CaIrP (space group P2₁3, no. 198) was studied in isotropic Eliashberg theory in PBEsol, where its superconducting Tc within the isotropic approximation to Eliashberg theory equals 0.0 K.